Computed values

r2SCAN predicts that rhodium (space group Fm-3m) has a r2SCAN square-wire resistivity ρ (w = 8 nm, T = 300 K, any SOC correction included) of 9.4 uOhm cm, a Drude transport lifetime τtr at T = 300 K of 10.0 fs, a ρph(77 K) from Ziman's formula (r2SCAN, with any SOC correction) of 0.56 uOhm cm, a plasma energy ħω_p (r2SCAN) of 10.32 eV, a r2SCAN phonon-limited temperature coefficient of resistivity α at 300 K with any correction for spin-orbit coupling of 0.372 % per K and a resistivity anisotropy ρ_max/ρ_min (r2SCAN, with any spin-orbit correction) of 1.00. Measurements on Rh (Fm-3m) find a plasma energy of 5.19 eV (from infrared Drude fit, optical).
r2SCAN predicts that SrNi3Ga2 (space group P6/mmm) has a r2SCAN square-wire resistivity ρ (w = 8 nm, T = 300 K, any SOC correction included) of 9.9 uOhm cm, a Drude momentum relaxation time of electrons at 300 K in r2SCAN, with any spin-orbit coupling correction included of 19.2 fs, a ρph(77 K) from Ziman's formula (r2SCAN, with any SOC correction) of 2.28 uOhm cm, a plasma energy ħω_p calculated with r2SCAN, including any SOC shift of 4.46 eV, a r2SCAN phonon-limited temperature coefficient of resistivity α at 300 K with any correction for spin-orbit coupling of 0.354 % per K and a resistivity anisotropy ρ_max/ρ_min (r2SCAN, with any spin-orbit correction) of 7.38.